Computed values

Q: What does DFT (r2SCAN) give for AlB2 (R-3m)?
A: The square root of the Fermi-surface average of v_F² is 10.28 10⁵ m/s, the ωp,a is 7.48 eV, the b-axis plasma energy ħω_p is 7.48 eV and the intraband plasma frequency for c-axis polarisation is 8.36 eV.

Q: What does DFT (r2SCAN) give for Cu3AuH (No. 221)?
A: The square root of the Fermi-surface average of v_F² is 9.13 10⁵ m/s, the ωp,a is 6.83 eV, the b-axis plasma energy ħω_p is 6.83 eV and the intraband plasma frequency for c-axis polarisation is 6.83 eV.

Q: What does DFT (r2SCAN) give for SrNiIn4 (No. 63)?
A: The square root of the Fermi-surface average of v_F² is 7.65 10⁵ m/s and the intermediate plasma frequency ωp normalized to the smallest ωp is 1.2.

Task: estimate the DFT (r2SCAN) result for InHfS2 (No. 194).
Answer: square root of the Fermi-surface average of v_F² 5.41 10⁵ m/s, ωp,a 2.98 eV, b-axis plasma energy ħω_p 2.98 eV and intraband plasma frequency for c-axis polarisation 3.16 eV

Q: What does DFT (r2SCAN) give for Ca3WN3 (No. 63)?
A: The square root of the Fermi-surface average of v_F² is 2.36 10⁵ m/s, the ωp,a is 1.40 eV, the b-axis plasma energy ħω_p is 1.21 eV and the intraband plasma frequency for c-axis polarisation is 2.42 eV.

Q: What does DFT (r2SCAN) give for Hf4CN3 (Pm-3m)?
A: The square root of the Fermi-surface average of v_F² is 9.87 10⁵ m/s, the ωp,a is 7.53 eV, the b-axis plasma energy ħω_p is 7.53 eV and the intraband plasma frequency for c-axis polarisation is 7.53 eV.

Task: estimate the DFT (r2SCAN) result for RbNi2P2 (No. 139).
Answer: square root of the Fermi-surface average of v_F² 6.22 10⁵ m/s, ωp,a 5.79 eV, b-axis plasma energy ħω_p 5.79 eV, intraband plasma frequency for c-axis polarisation 0.92 eV and intermediate plasma frequency ωp normalized to the smallest ωp 6.3

Task: estimate the DFT (r2SCAN) result for Mg2Ag3In (No. 164).
Answer: square root of the Fermi-surface average of v_F² 12.66 10⁵ m/s, ωp,a 7.35 eV, b-axis plasma energy ħω_p 7.35 eV and intraband plasma frequency for c-axis polarisation 6.72 eV

Task: estimate the DFT (r2SCAN) result for MgCu6Ga6 (No. 71).
Answer: square root of the Fermi-surface average of v_F² 7.47 10⁵ m/s

Q: What does DFT (r2SCAN) give for SiB2 (No. 191)?
A: The square root of the Fermi-surface average of v_F² is 17.11 10⁵ m/s, the ωp,a is 11.68 eV, the b-axis plasma energy ħω_p is 11.68 eV and the intraband plasma frequency for c-axis polarisation is 13.11 eV.

Task: estimate the DFT (r2SCAN) result for MgAl4 (No. 139).
Answer: square root of the Fermi-surface average of v_F² 13.06 10⁵ m/s, ωp,a 9.96 eV, b-axis plasma energy ħω_p 9.96 eV and intraband plasma frequency for c-axis polarisation 8.71 eV

Q: What does DFT (r2SCAN) give for SrCaN4 (No. 123)?
A: The square root of the Fermi-surface average of v_F² is 2.28 10⁵ m/s, the ωp,a is 0.52 eV, the b-axis plasma energy ħω_p is 0.52 eV and the intraband plasma frequency for c-axis polarisation is 1.03 eV.

Q: What does DFT (r2SCAN) give for Mo2Ru (No. 139)?
A: The square root of the Fermi-surface average of v_F² is 5.21 10⁵ m/s.

Task: estimate the DFT (r2SCAN) result for Zr5Te4 (No. 87).
Answer: square root of the Fermi-surface average of v_F² 3.00 10⁵ m/s, ωp,a 2.50 eV, b-axis plasma energy ħω_p 2.50 eV and intraband plasma frequency for c-axis polarisation 2.37 eV

Task: estimate the DFT (r2SCAN) result for AgAuZn2 (No. 4).
Answer: square root of the Fermi-surface average of v_F² 10.88 10⁵ m/s, ωp,a 7.00 eV, b-axis plasma energy ħω_p 6.89 eV and intraband plasma frequency for c-axis polarisation 7.13 eV

Q: What does DFT (r2SCAN) give for Sc3Se3S (I4132)?
A: The square root of the Fermi-surface average of v_F² is 3.83 10⁵ m/s, the ωp,a is 2.70 eV, the b-axis plasma energy ħω_p is 2.70 eV and the intraband plasma frequency for c-axis polarisation is 2.70 eV.